Calculated properties

[ωB97M-V/SMD//B3LYP-D4 with no outer waters] [GeF3]⁻ dissolved in water, S = 0 state in trigonal-pyramidal geometry: Ge–F Wiberg bond index = 0.57